DFT results

MnCo15 (Pm-3m); r2SCAN meta-GGA; DOS near E_F (about ±0.4 eV) 0.983 states/eV per atom; spin polarisation of the electronic states near the Fermi level -71.25 %; maximum spin magnetic moment on a single atom 3.426 μB
Sb2AsTe (R-3m); PBEsol+SOC; DOS near E_F (about ±0.4 eV) 0.542 states/eV per atom
C18H12CuS12 (P-1), under biaxial strain of -0.75% in the (010) plane; rVV10; DOS near E_F (about ±0.4 eV) 0.141 states/eV per atom; total energy per atom referenced to zero strain 0.174 meV per atom; mean in-plane stress (negative in compression) -0.263 GPa
FeSn2 (Fddd); SCAN+rVV10; DOS near E_F (about ±0.4 eV) 0.501 states/eV per atom; spin polarisation of the electronic states near the Fermi level -22.72 %; maximum spin magnetic moment on a single atom 2.615 μB [expt.: FeSn2 (C16 (CuAl2 type), I4/mcm): ordered moment = 1.64 μB (for Fe, 5 K)]
MnSn4 (Fmmm); WC; DOS near E_F (about ±0.4 eV) 0.544 states/eV per atom; maximum spin magnetic moment on a single atom 2.611 μB
C4H2N2Se4 (P21/c), 4.5 GPa; DFT-LDA; DOS near E_F (about ±0.4 eV) 0.262 states/eV per atom
Fe7Co2Al3 (Immm), Immm order with 67% unlike pairs; DFT-LDA; DOS near E_F (about ±0.4 eV) 1.134 states/eV per atom; spin polarisation of the electronic states near the Fermi level -43.15 %; maximum spin magnetic moment on a single atom 2.294 μB
MnN (I4/mmm), -2% biaxial strain in the (100) plane; PBEsol+SOC; DOS near E_F (about ±0.4 eV) 0.598 states/eV per atom; maximum spin magnetic moment on a single atom 2.780 μB; magnitude of the largest atomic orbital magnetic moment 0.003 μB [expt.: unstrained MnN (θ, tetragonally distorted rocksalt, I4/mmm): ordered moment = 3.3 μB (for Mn, 298 K, neutron powder diffraction)]
Ti12CO3N2 (Cmm2); r2SCAN meta-GGA; DOS near E_F (about ±0.4 eV) 0.517 states/eV per atom
MnRh (Pm-3m), up-up-down magnetic order; DFT (PBEsol); DOS near E_F (about ±0.4 eV) 0.989 states/eV per atom; spin polarisation of the electronic states near the Fermi level 12.33 %; maximum spin magnetic moment on a single atom 3.401 μB; ΔE vs. the calculation with initially parallel spins 4.169 meV per Mn atom [expt.: MnRh (tetragonal CuAu (L1_0) type, P4/mmm): ordered moment = 2.3 μB (for Mn, 77 K, neutron diffraction)]
Cd6SSe4Te (P3m1); DFT (PBEsol); DOS near E_F (about ±0.4 eV) 0.209 states/eV per atom
TaCo6Ge5 (Cmmm); r2SCAN meta-GGA; DOS near E_F (about ±0.4 eV) 0.371 states/eV per atom; spin polarisation of the electronic states near the Fermi level 41.43 %; maximum spin magnetic moment on a single atom 1.192 μB
CrTe (I-4m2); r2SCAN meta-GGA (remark: not the ground state); DOS near E_F (about ±0.4 eV) 0.363 states/eV per atom; maximum spin magnetic moment on a single atom 3.821 μB [expt.: CrTe (NiAs type, P63/mmc): ordered moment = 2.45 μB (for Cr)]
Ta3W13 (Amm2), +1% uniaxial deformation along [010]; r2SCAN meta-GGA; DOS near E_F (about ±0.4 eV) 0.364 states/eV per atom; total energy per atom referenced to zero strain 1.709 meV per atom; uniaxial stress (+ tensile, − compressive) 3.466 GPa
Mo2IrNiSi2 (F-43m), 8 GPa; DFT (PBEsol); DOS near E_F (about ±0.4 eV) 0.908 states/eV per atom
SrY2S3 (P-3m1), 17% unlike-species pairs, P-3m1 ordering; r2SCAN meta-GGA; DOS near E_F (about ±0.4 eV) 0.327 states/eV per atom; total energy minus that of the P-3m1 configuration in which 33% of pairs are unlike 8.395 meV per atom